Calculated properties

Q: What does DFT-PBEsol give for Al(553) (No. 225) (vicinal to (111), no surface reconstruction) (remark: not checked against measurements)?
A: The work function is 4.11 eV.
In the lab, Al (Fm-3m) shows a work function of 4.08 eV (approximate, electrode metal).